We ran DFT-r2SCAN on Hf4ZrFe5 in P4/mmm and found that its density of states within about 0.2 eV of the Fermi energy is 0.410 states/eV per atom.
We ran DFT-PBEsol on Lu3O in P6_3/mcm (+0.8% biaxial strain in the (10-10) plane) and found that its density of states within about 0.2 eV of the Fermi energy is 0.923 states/eV per atom, its elastic strain energy is 1.175 meV per atom and its avg. in-plane stress (+ = tension) is 1.162 GPa.
We ran r2SCAN+D4 on ZnSb2 in P-3m1 and found that its density of states within about 0.2 eV of the Fermi energy is 0.408 states/eV per atom and its average vF is 8.984 10⁵ m/s.
When CsGa6 in Pm-3m is calculated with DFT-HSE06, the density of states within about 0.2 eV of the Fermi energy is 0.340 states/eV per atom.